{"formula": "OH-terminated Si(111) (one OH per top-layer Si)", "case": "etch step (*Si)3Si(OH) + HCl(g) → (*Si)3SiCl + H2O(g) (HCl replacing OH), 1.15 nm² cell", "xc": "RPBE//r2SCAN+rVV10", "remark": "r2SCAN+rVV10 missed its lab check on barriers; a higher saddle may lie on the way; a lower path may exist; the saddle covers only a later part of the step", "E_a from the start of the path [eV]": 0.84, "transition-state energy relative to the separated reactants [eV]": 0.81}
{"formula": "hydroxylated bixbyite In2O3(111), with 3.4 bridging OH per nm²", "case": "etch step HCl(g) → Cl (on 1 In) + H (on 1 O) (HCl splitting its H-Cl bond, starting over In and O), 1.78 nm² cell", "xc": "r2SCAN+rVV10", "remark": "not checked against measurements; no saddle was found", "E_a from the start of the path [eV]": 0.00}